DFT results

Compound; Symmetry; Case; Functional; Remark; Highest optical phonon frequency at Γ [1/cm]
BiCa2LaO6; C2/m; -; DFT-PBEsol; without LO-TO splitting; 606
PbSSeZn; Cm; -; MACE-MPA-0 (machine-learned potential); without LO-TO splitting; 282
Al5Co4Ta; P4/mmm; -; MACE-MPA-0 (machine-learned potential); without LO-TO splitting; 373
AlGaHf6N; P3m1; -; DFT-PBEsol; without LO-TO splitting; 518
MoSn2; Fddd; -; DFT-PBEsol; without LO-TO splitting; 243
Ti2W5; Fmmm; -; PET-OMat-S (machine-learned potential); without LO-TO splitting; 223
hexagonal diuranium trinitride; -; -; DFT (r2SCAN); "doubtful; without LO-TO splitting"; 484
C15Bi2O15W3; P-1; at 2 GPa; rVV10; "doubtful: the cell isn't fully relaxed; without LO-TO splitting"; 2050
Gd2Zn2Cu; C2/m; -; DFT (r2SCAN); "doubtful: it relaxed to a cell whose proportions differ from the given one's by over 8%; without LO-TO splitting"; 201
GePb3Sn2; P3m1; -; MACE-MPA-0 (machine-learned potential); without LO-TO splitting; 171
Cd2Mg2SSe3; P3m1; -; DFT-PBEsol; without LO-TO splitting; 351
Al3Pt2U; P6/mmm; -; hybrid DFT (HSE06); "not the ground state; doubtful; without LO-TO splitting"; 449
Fe3CoPdNi; P3m1; -; EAM (force field); without LO-TO splitting; 274
As7Lu2SbSc6; Imm2; -; SevenNet-l3i5 (machine-learned potential); without LO-TO splitting; 243
trichromium silicide; Fm-3m; -; DFT-PBEsol; without LO-TO splitting; 390
La6Pt2Au; P-31m; -; vdW-DF3-opt1; without LO-TO splitting; 130